Simulation summary

Task: estimate the TASK result for an N vacancy near the interface of Al2O3 on Al0.25Ga0.75N(0001) (4.0 Å into the Al0.25Ga0.75N from interface 1, the Ga face, (0001), of Al0.25Ga0.75N against Al2O3) (remark: one site in one model; a metastable level in HSE06; the same calculation in HSE06 missed its lab check).
Answer: (+3/+2) charge transition level above the VBM of Al₀.₂₅Ga₀.₇₅N 0.07 eV

Q: What does HISS give for an Al vacancy near the interface of SiO₂ on the polar faces of Al₀.₂₅Ga₀.₇₅N (1.4 Å into Al₀.₂₅Ga₀.₇₅N from interface 2, N-polarity (0001̄) face of Al₀.₂₅Ga₀.₇₅N touching SiO₂, 4 bonds to N) (remark: one site in one model; the same calculation in HSE06 missed its lab check)?
A: The (-1/-2) charge transition level above the VBM of Al₀.₂₅Ga₀.₇₅N is 2.49 eV and the (-2/-3) charge transition level above the VBM of Al₀.₂₅Ga₀.₇₅N is 3.47 eV.

Q: What does TASK give for a Ga-site vacancy with H added, near the interface of Si₃N₄ on the polar faces of Al₀.₂₅Ga₀.₇₅N (in Al₀.₂₅Ga₀.₇₅N, 3.2 Å from the metal-polar Al₀.₂₅Ga₀.₇₅N(0001)/Si₃N₄ interface (no. 1)) (remark: one site in one model; the defect moves or rebonds away from this site; includes a wider rearrangement of the stack; the same calculation in HSE06 missed its lab check)?
A: The (+4/0) charge transition level above the VBM of Al₀.₂₅Ga₀.₇₅N is 0.00 eV.